Formula  Space group  System  Theory  Remark  Effective mass of electrons [m_0]  expt.
cubic Li2S  -  -  GGA-PBE  -  0.40  -
AlBN2  #115  biaxially strained by +2% in the (110) plane  GGA-PBEsol  doubtful  0.51  -
Ca2ZnN2  #139  biaxially strained by +1.6% in the (001) plane  GGA-PBE  -  1.31  -
zinc-blende InP  F-43m  +1.5% biaxial strain in the (001) plane  RPBE  doubtful: the gap is so narrow that the bands may be inverted  0.03  unstrained InP (F-43m): electron mass = 0.077 m_e (conductivity)